Simulation summary

## Ca2MnSbO6 in P21/m
r2SCAN+U results
average volume per atom: 11.8 Å^3/atom

## SrSnGeO5(110) in C2/c, terminated by O over Sr, from the bulk band edges
r2SCAN meta-GGA results
conduction band minimum below the vacuum level: 4.38 eV

## Pr2Co2I in P63/mmc, (10-11) surface, ending in Pr over Co, Co, Pr and I
r2SCAN+rVV10 results
outward relaxation of surface Pr atoms relative to the slab center: 0.00 angstrom

## PbUO2(SeO3)2 in Pmc21, V_O center, 4c (0.35, 0.35, 0.61)
r2SCAN with HSE06 band edges results
remark: further charges may be stable
ZPL for capture of a valence-band hole (initial charge state 0): 1.86 eV
d_FC (hole capture, initial charge state 0): 1.06 eV
mean phonon energy of the q → q + 1 hole-capture transition with q = 0: 50 meV
classical nonradiative hole-trapping barrier (defect charge 0 before capture): 0.15 eV
luminescence band maximum for radiative capture of a hole by the defect with charge 0: 0.81 eV
emission linewidth at room temperature for hole capture by the 0 charge state: 0.63 eV